{"formula": "otherwise H-covered 4H-SiC(000-1) with bilayer steps", "case": "reaction SiH2(g) → SiH2* (addition to dangling bonds; the Si atom bridges the two sites) at two neighbouring atoms of a step's edge (bare Si and bare Si), 2.62 nm² cell", "xc": "HSE06-D3(BJ)//r²SCAN+rVV10", "remark": "not checked against measurements; a structure isn't fully relaxed; its electronic state is in doubt", "product energy referenced to the separated reactants [eV]": -4.54}
{"formula": "RuO2 adsorbed on Ru(0001) precovered with 5.9 N per nm²", "case": "1.02 nm² cell", "xc": "rev-vdW-DF2", "remark": "this method missed its lab check on clean surfaces", "E_ads (negative if bound) [eV]": -4.05, "change in adsorbate binding energy from the clean surface (positive = weakened, negative = strengthened) [eV]": 0.98}
{"formula": "Ti5Si3", "sg": "P63/mcm, hexagonal", "case": "Ru-for-Si substitution, rich limits from the elemental reference phases or the onset of spontaneous vacancy formation, neglecting secondary compound phases", "xc": "optB86b-vdW on r²SCAN geometries", "remark": "not checked against measurements", "Ru impurity formation energy in the Ti-rich limit, referenced to bulk Ru [eV]": -0.31, "Ru impurity formation energy in the Si-rich limit, referenced to bulk Ru [eV]": 1.75}
{"formula": "C in place of one Ti atom 2.2 Å below the TiN(100) surface", "case": "relaxed C position: off-site", "xc": "BEEF-vdW on rescaled rev-vdW-DF2 geometries", "remark": "the same calculation in rev-vdW-DF2 missed its lab check on pure metals; metastable, as a structure with a displaced host atom lies over 1 eV lower", "substitutional incorporation energy (C supplied by gaseous CH4 minus 2 H2, displaced Ti going to crystalline Ti) [eV]": 7.93}
{"formula": "amorphous oxide of In and Ga in the atomic ratio 1:1", "case": "O atom (bonded to 1 In and 2 Ga; 2.91 Å from the defect) at an O vacancy holding two H (charge 0; as two H on metals; the missing O was bonded to 2 In and 1 Ga; nearest metals Ga at 1.9 Å, In at 2.1 Å, In at 2.2 Å, Ga at 3.6 Å and In at 3.7 Å)", "xc": "r²SCAN", "remark": "not checked against measurements; a learned potential made the glass; with the core hole its sign may differ", "initial-state chemical shift of the O 1s binding energy from its mean in the defect-free film [eV]": -0.24, "O 1s binding energy shift without final-state effects, relative to the same atom in the absence of the defect [eV]": -0.12}
{"formula": "gaseous Cu(acac)2⁺", "case": "triplet, cation of: bis(acetylacetonato)copper", "xc": "ωB97X-D3(BJ)", "remark": "a ground state's spin is unsure", "zero-point vibrational energy [eV]": 6.142}
{"formula": "a-InGaZnO4 at a low density of 4.75 g/cm³", "case": "O atom (bonded to 1 In, 1 Ga and 1 Zn; to 2 In, 1 Ga and 1 Zn without the defect; 2.35 Å from the defect) at an O vacancy holding one H (charge +1; as H on metal; the missing O was bonded to 1 In, 1 Ga and 2 Zn; nearest metals Zn at 1.7 Å, Zn at 1.9 Å, Ga at 2.2 Å, In at 2.5 Å and Zn at 3.1 Å)", "xc": "r²SCAN", "remark": "such values missed their lab check; a learned potential made the glass", "NQCC C_Q for ¹⁷O [MHz]": 4.72, "quadrupolar asymmetry": 0.70}
{"formula": "gas-phase reaction Mo(MeCp)(CO)2(NO) + C6H5OH → Mo(OC6H5)(CO)2(NO) + MeCpH", "case": "second reactant: a molecular model of a phenolic hydroxyl; surface modeled: an oxidised carbon mask, or a resist; MeCpH: 1-methylcyclopentadiene", "xc": "PW6B95-D3(BJ)//ωB97X-D3(BJ)", "remark": "not checked against measurements; the new group bends back onto the metal, which a surface may not allow", "ΔH of reaction at 298 K [kJ/mol]": 141.8}
{"formula": "Σ25 (430)[001] symmetric tilt grain boundary in fcc Al", "xc": "r²SCAN", "minimum Al-Al internuclear distance [Å]": 2.53}
{"formula": "clean β-Si3N4(0001) slab", "case": "Cl atom (in Cl3Si; bonded to Si; one of 2 alike) of reacted SiCl4 (split into Cl3Si (on N and Si) and Cl (on Si)), adsorbate coverage of 0.67 per nm²", "xc": "r²SCAN on r²SCAN+rVV10 geometries", "remark": "the surface is metastable, as it has a lower form; other products may be lower", "ground-state Bader charge of Cl [e]": -0.72, "Cl Bader charge (core-hole state, incl. hole charge) [e]": 0.01, "Bader electrons gained by the adsorbate upon core-hole creation (overestimates the charge transfer)": 0.19, "spread of initial-state Cl 2p3/2 binding-energy shifts over like sites (maximum minus minimum) [eV]": 0.26}
{"formula": "MoO(OH)Cl2(ads) → MoO2Cl2(ads) + H(ads) on Si-terminated Mo5Si3(110)", "xc": "harmonic transition-state theory on optB88-vdW//rev-vdW-DF2", "remark": "the same calculation in rev-vdW-DF2 missed its lab check on barriers; a lower path, on which other bonds change too, may exist; the barrier may be far too high, as the path may not begin at the reactant's lowest pose", "log10 of the reverse rate coefficient in s⁻¹ per surface site at 300 °C, for unit coverages of the reacting species": 2.5}
{"formula": "Σ3 CSL asymmetric tilt boundary in bcc Ta (GB planes (552) and (112), rotation axis [1-10])", "xc": "r²SCAN", "remark": "this method missed its lab check; may depend on the cell's size", "γ_GB [J/m^2]": 1.197, "excess volume per unit area [Å]": 0.19}